{"formula": "Li3PSeS3", "sg": "Cm, No. 8", "xc": "PBE+D3(BJ)", "energy of mixing ΔE_mix (reference states: Li3PS4 and Li3PSe4, both in space group I-42m) [meV/atom]": 2.016}
{"formula": "Li3PSe2S2", "sg": "Fmm2", "xc": "hybrid DFT (HSE06)", "remark": "doubtful: it includes the strain energy of another functional's geometry", "energy of mixing ΔE_mix (reference states: Li3PS4 and Li3PSe4, both in space group I-42m) [meV/atom]": 5.662}